Calculated properties

When aluminum-site rhenium (Re_Al) in AlN is calculated with r2SCAN, the distance between Re and its nearest neighbor N in the 0 charge state is 2.01 Å, the off-center distance of the Re dopant, charge state 0 is 0.40 Å, the distance between Re and its nearest neighbor N in the -1 charge state is 2.08 Å, the off-center distance of the Re dopant, charge state -1 is 0.18 Å, the distance between Re and its nearest neighbor N in the -2 charge state is 1.89 Å and the off-center distance of the Re dopant, charge state -2 is 0.65 Å.

When silicon-site rhenium (Re_Si) in alpha-Si3N4 (at the 6c position, 4 × N at ⟨d⟩ = 1.74 Å) is calculated with r2SCAN, the distance between Re and its nearest neighbor N in the +2 charge state is 1.86 Å, the off-center distance of the Re dopant, charge state +2 is 0.15 Å, the distance between Re and its nearest neighbor N in the +1 charge state is 1.89 Å, the off-center distance of the Re dopant, charge state +1 is 0.22 Å, the distance between Re and its nearest neighbor N in the 0 charge state is 1.91 Å and the off-center distance of the Re dopant, charge state 0 is 0.34 Å.

We ran DD-RSH-CAM on boron-site rhenium (Re_B) in h-BN and found that its distance between Re and its nearest neighbor N in the -1 charge state is 1.96 Å, its off-center distance of the Re dopant, charge state -1 is 1.37 Å, its distance between Re and its nearest neighbor N in the -2 charge state is 1.99 Å and its off-center distance of the Re dopant, charge state -2 is 1.37 Å.